Q: What does HISS + transition-state theory with a kT/h prefactor give for a regular O atom near the interface of amorphous HfO2 on amorphous In2O3 (1.6 Å into the amorphous In2O3 from interface 2, total charge +1, reaction: O-H → H on another O, sought towards the channel's middle) (remark: one path at one site in one model; not checked against measurements)?
A: The log10 of the zero-point-corrected reverse rate per second (at 125 °C) is 6.5 and the log10 of the zero-point-corrected reverse rate per second (at 400 °C) is 9.3.

Task: estimate the rev-vdW-DF2 result for Mo2/(OH + H)/Si(100)-(2×1) (one pair on each dimer, all OH on the same side of the row) (lowest-energy structure found, surface reactions included) (remark: the same calculation in r2SCAN+rVV10 missed its lab check; an atom lies within the surface; includes the cost of raising sunken adatoms to the surface; it reacts with the surface, and a lower structure may well be missing).
Answer: binding energy per atom against isolated adatoms (positive if bound) 0.60 eV